First-principles data

[DFT (PBEsol)] Cd2 Pd1 Sr6 (P-62m, no. 189): density = 4.38 g cm⁻³, density of states at the Fermi energy = 0.84 per eV per atom
[a calculation of effective masses (r²SCAN on HSE06's structure, without spin-orbit coupling)] Ra2CuScO4 (P4/mmm): ⟨mh*⟩ = 3.90 m₀, m*_DOS,e = 3.91 m₀, smallest principal value of the conduction-band effective mass tensor = 1.36 m₀, electron effective mass in the heaviest direction = 2.46 m₀, splitting between the lowest and next conduction bands at the conduction band minimum = 1.28 eV, density of states effective mass of holes mdh = 10.62 m₀
[r2SCAN meta-GGA] In1 Pd4 Tb3 (P4/mmm, no. 123): density = 10.33 g cm⁻³, density of states at the Fermi energy = 0.417 per eV per atom
[r2SCAN meta-GGA] V3BeN (Cmcm): V/N = 10.4 Å³/atom
[r²SCAN+rVV10] LiCdSb (F-43m): E_form = -0.45 eV per atom
[r2SCAN meta-GGA] mixed-valence perovskite CsAuI3: density = 5.51 g cm⁻³, formation energy with respect to competing phases = -48 meV per atom, cohesion energy = 2.42 eV per atom
[r2SCAN meta-GGA] In2 Sb1 Te1 (R-3m, no. 166): density = 6.85 g cm⁻³, formation energy with respect to competing phases = 115 meV per atom, cohesion energy = 2.65 eV per atom, density of states at the Fermi energy = 0.24 per eV per atom
[r²SCAN+D4] BiPS4 (P-1): net magnetization = 0.00 μB per atom
[r²SCAN+rVV10] CsAsO2 (Pbcm): E_form = -1.67 eV per atom
[PBEsol, Reuss's bound at 300 K] B2 C2 Pr1 (I4/mcm, no. 140): Reuss lower bound on the bulk modulus at T = 300 K from GGA-PBEsol = 153 GPa
[r²SCAN+rVV10] Ca1 Cd1 Cl1 P1 (P-3m1, no. 164): E_form = -1.48 eV per atom
[r²SCAN+D4] Mo1 Se4 W1 (P-6m2, no. 187): net magnetization = 0.00 μB per atom